Computed values

At the optB86b-vdW level, a tin-on-phosphorus substitution (Sn_P) (site 1 of 2) in calcium monophosphide (No. 189) (1-in-18 replacement) shows a calculated occupied-unoccupied gap of 0.000 eV.
According to HSE06 hybrid DFT, a sulfur-on-phosphorus substitution (S_P) in AlGa₃PAs₃ (No. 156) (1-in-4 replacement) has a calculated occupied-unoccupied gap of 0.000 eV.
At the rev-vdW-DF2 level, PtSnTi₂S₈ (No. 156) shows a calculated occupied-unoccupied gap of 0.070 eV.
According to DFT (PBEsol), a gallium-on-aluminum substitution (Ga_Al) (next to 1 As and 3 Sb) in Al₃InAsSb₃ (No. 6) (1-in-12 replacement) has a calculated occupied-unoccupied gap of 0.170 eV.
At the r²SCAN0 level, a niobium-on-tin substitution (Nb_Sn) in rock-salt tin selenide (No. 225) (with 12.5% niobium) (remark: doubtful: the moment doesn't fit the electron count, so bands are partly filled on this k-mesh) shows a calculated occupied-unoccupied gap of 0.000 eV, a net μ_spin per cell of 2.75 μB and a maximum atom-resolved spin moment of 2.091 μB.
According to HSE06 hybrid DFT, a neutral Sb vacancy (site 3 of 5) in Ga5AlPSb5 (P1) (24-atom cell) has a calculated occupied-unoccupied gap of 0.000 eV.
According to HSE06 hybrid DFT, an aluminum-on-cobalt substitution (Al_Co) in alpha-cobalt dicyanamide (1-in-4 replacement) has a calculated occupied-unoccupied gap of 1.425 eV, a net μ_spin per cell of 2 μB and a maximum atom-resolved spin moment of 0.918 μB.
According to DFT-LDA, a boron-on-silicon substitution (B_Si) (site 5 of 8) in ordered Si₀.₅Ge₀.₁₈₇₅Sn₀.₃₁₂₅ (No. 1) (1-in-16 replacement) has a calculated occupied-unoccupied gap of 0.000 eV.
At the r2SCAN meta-GGA level, a neutral Hg vacancy (site 1 of 3) in Cd2Hg3STe4 (Cm) (30-atom cell) shows a calculated occupied-unoccupied gap of 0.000 eV.
At the DFT (PBEsol) level, As substituting for Te in HgTe (F-43m) (3.7% As) shows a calculated occupied-unoccupied gap of 0.000 eV.
At the DFT (PBEsol) level, a neutral mercury-on-cadmium antisite defect (Hg_Cd) (site 1 of 3) in Hg₄Cd₃MgTe₈ (No. 25) (32-atom host supercell) shows a calculated occupied-unoccupied gap of 0.000 eV.
According to HSE06 hybrid DFT, a sodium-on-aluminum substitution (Na_Al) in chalcopyrite silver aluminum selenide (No. 122) (with 25% sodium) has a calculated occupied-unoccupied gap of 0.000 eV.
At the DFT-LDA level, Ge substituting for Bi (site 4 of 4) in Bi4STe5 (P1) (1 in 12) shows a calculated occupied-unoccupied gap of 0.000 eV.
According to AM05, a neutral indium vacancy (V_In) (site 3 of 5) in GaIn₅NAs₅ (No. 1) (24-atom host supercell) has a calculated occupied-unoccupied gap of 0.000 eV.
According to RS-DDH, CuRaB₂O₅ (No. 5) has a calculated occupied-unoccupied gap of 4.575 eV and a maximum atom-resolved spin moment of 0.741 μB.
At the MN12-SX level, a neutral scandium vacancy (V_Sc) (site 2 of 2) in Sc₄Y₃N₇ (No. 166) (42-atom host supercell) (remark: doubtful: the moment doesn't fit the electron count, so bands are partly filled on this k-mesh) shows a calculated occupied-unoccupied gap of 0.000 eV, a net μ_spin per cell of 2.5 μB and a maximum atom-resolved spin moment of 0.571 μB.